| compound | space group | case | observed | method | remark | result |
|---|---|---|---|---|---|---|
| Mg2Cd2SeTe3 | Fmm2 | - | - | r2SCAN | without LO-TO splitting | maximum zone-center phonon frequency (no LO-TO splitting) 271 cm⁻¹ |
| cubic Ag1 Ni4 Sn1 | F4̄3m | using the AgCu₄Sn cell parameters | - | PBEsol+SOC | - | density of electronic states g(E) within roughly 0.2 eV on either side of the Fermi level 1.200 states/eV per atom |
| rhombohedral ordered Ga₀.₅Al₀.₅P₀.₅As₀.₅ | R3m | - | - | mBJ+SOC | - | calculated band-gap energy 2.08 eV |
| BaMnGe | P4/nmm | - | - | PBEsol | - | lowest Γ-point phonon frequency excluding acoustic modes (imaginary reported as negative) 60.29 cm⁻¹ |
| WC-type zirconium monotelluride | - | - | - | GAM | - | lowest Γ-point phonon frequency excluding acoustic modes (imaginary reported as negative) 192.8 cm⁻¹ |
| elpasolite K₂LiAlH₆ | - | - | - | r2SCAN+D3(BJ)-ATM | - | volume per atom 11.5 Å³/atom |
| 2H-ScCuO₂ | - | at p = 7.5 GPa | ScCuO2 (phase not stated) at ambient pressure: optical gap = 3.3 eV | HSEsol | - | calculated band-gap energy 3.60 eV |
| orthorhombic ordered Ge₀.₅Si₀.₅O₂ | C222₁ | - | - | PBEsol | - | polycrystalline shear modulus in the Voigt-Reuss-Hill approximation 29.88 GPa; isotropic Young's modulus in the Voigt–Reuss–Hill (VRH) scheme 55.30 GPa; maximum phonon frequency at Γ (simulation cell) 1094 cm⁻¹; VRH Poisson's ratio -0.074; longitudinal wave velocity of the polycrystalline aggregate 4.236 km/s; vt (polycrystal) 3.098 km/s |
| monoclinic Bi1 Ge1 Se1 Te2 | C2 | -0.5% (001) biaxial strain | - | rVV10 | - | strain-induced change in total energy 0.334 meV per atom; average of the two in-plane principal stresses (tension taken as positive) -0.330 GPa |
| tetragonal Li2 W3 | I4/mmm | - | - | BEEF-vdW | - | calculated band-gap energy 0.00 eV |
| trigonal Ba1 In1 Sb1 | P3m1 | - | - | AK13 | doubtful | me* 0.22 m0 |
| TiNbRu4Rh2Al4 | C2/m | - | - | r2SCAN | - | ΔHf -0.87 eV/atom |
| rhombohedral Ca1 P2 Ta1 | R3̄m | - | - | PET-OMAD-S (machine-learned potential) | without LO-TO splitting | maximum zone-center phonon frequency (no LO-TO splitting) 359 cm⁻¹ |
| tetragonal ordered Sn₀.₁₂₅Si₀.₈₇₅ | I4̄2m | -2% (001) biaxial strain | - | HSE06 | - | calculated minimum direct energy gap 1.246 eV |
| V3Zn6Al2Ga | C2/m | at 8 GPa | - | PET-OMAD-S (machine-learned potential) | without LO-TO splitting | maximum zone-center phonon frequency (no LO-TO splitting) 385 cm⁻¹ |
| hexagonal Se2 Ta1 Te2 W1 | P6̄m2 | - | - | r2SCAN+rVV10 | - | volume per atom 23.8 Å³/atom |
| cubic Cr2 V1 W1 | Fm3̄m | - | - | r2SCAN | without LO-TO splitting | maximum zone-center phonon frequency (no LO-TO splitting) 318 cm⁻¹ |
| trigonal Ga5 In1 N6 | P31m | - | - | r2SCAN | - | relative permittivity εr (electronic contribution, averaged over directions) 5.766; zero-frequency electronic refractive index (directional average) 2.401 |
| triclinic F6 Mn1 Sn1 | P1̄ | using the CuSnF₆ cell parameters | - | PBEsol | - | net magnetization 0.62 Bohr magnetons per atom |
| cubic Sb4 Sn1 Y3 | Pm3̄m | - | - | AM05 | doubtful: the cell and its end members may not have kept one structure | mixing energy relative to SnSb and YSb in the Fm3̄m structure 75.95 meV per atom |
| rhombohedral Ba2 Bi1 O6 Os1 | R3̄ | at p = 6 GPa | - | r2SCAN | not the ground state | volume per atom 14.8 Å³/atom |
| tetragonal Ga2 La1 Ni1 Zn1 | I4̄m2 | - | - | PBEsol | - | lowest Γ-point phonon frequency excluding acoustic modes (imaginary reported as negative) 30.58 cm⁻¹ |
| monoclinic Mg2 N3 Ta1 | C2/m | - | - | PBEsol | - | me* 0.38 m0 |
| CaZnSi | C2/m | - | - | PBEsol | - | density of electronic states g(E) within roughly 0.2 eV on either side of the Fermi level 0.295 states/eV per atom; polycrystalline shear modulus in the Voigt-Reuss-Hill approximation 43.32 GPa; isotropic Young's modulus in the Voigt–Reuss–Hill (VRH) scheme 106.6 GPa; ħω_p (directional average) 3.053 eV; bulk resistivity × MFP, directional mean 28.41 10⁻¹⁶ Ω m²; VRH Poisson's ratio 0.230 |